α-cristobalite SiO2(101) with a single-silanol surface concentration of 4.9 × 10¹⁴ cm⁻², reaction O-AlEt2* + H2O2 → O-AlEt(OOH)* + C2H6 (co-reactant's ligand exchange; following O-H* + AlEt3 → O-AlEt2* + C2H6; the grafted Al is bonded to one O and one OH of the surface), computational cell spanning 1.63 nm^2 by r²SCAN+rVV10 -> ZPE(TS) − ZPE(adsorbed reactants) -0.14 eV, zero-point energy correction to the transition-state energy relative to the separated reactants -0.06 eV, ZPE(separated products) − ZPE(separated reactants) 0.03 eV
Ge(100)-(2×1) with one SH and one H per dimer, all SH on the same side of the dimer row, reaction S-H* + Si2Cl6 → S-Si(SiCl3)Cl2* + HCl (first ligand exchange; SiCl3 = trichlorosilyl), 1.28 nm² simulation cell by r²SCAN+rVV10 -> difference in zero-point energy between the transition state and the adsorbed state -0.02 eV, zero-point energy correction to the transition-state energy relative to the separated reactants -0.01 eV, zero-point energy correction to the adsorption energy before reaction 0.01 eV, change in zero-point energy from the separated reactants to the separated products -0.04 eV
otherwise H-covered Si(001)-2×1, reaction Ge2H5* + H* → GeH2* + GeH4(g) (elimination from an adsorbed fragment; the group's GeH3 leaves with the other site's H, and its Ge atom bonds to that site) at the two atoms of one dimer (Si-Ge2H5 and Si-H), 2.36 nm² cell by r²SCAN+rVV10 (remark: the saddle covers only part of the step) -> zero-point-energy contribution to the activation barrier -0.11 eV